First-principles data

compound	symmetry	functional	permittivity at 633 nm (ε1)	permittivity at 633 nm (ε2)
Ba₂La₂Sb₂O	I4/mmm, No. 139	r2SCAN+rVV10	8.0	4.4
Ca2Au7Sn	P-4m2	r2SCAN	-9.5	12
yttrium trialuminide	P6₃/mmc, No. 194	r2SCAN	0.39	31
Ba-Au-Zn compound BaAuZn	Immm, No. 71	r2SCAN	-8.1	11